DFT results

| compound | system | functional | remark | ΔEB(O 1s) with respect to the pristine-film O average [eV] |
|---|---|---|---|---|
| low-density a-InGaZnO4 (ρ = 4.75 g/cm³) | O atom (neighbours Ga at 2.00 Å (which has 4 O), In at 2.05 Å (4 O), In at 2.09 Å (6 O); 2.55 Å from the defect) at interstitial H (charge -1; as H on metal; nearest metals Ga at 1.7 Å, Zn at 1.8 Å, Ga at 3.1 Å, In at 3.4 Å and In at 3.5 Å) | r2SCAN ΔSCF | not checked against measurements; a learned potential made the glass; usually not the lowest form at this charge; without the cell's charged background, about 0.2 eV higher per unit of positive charge | -0.37 |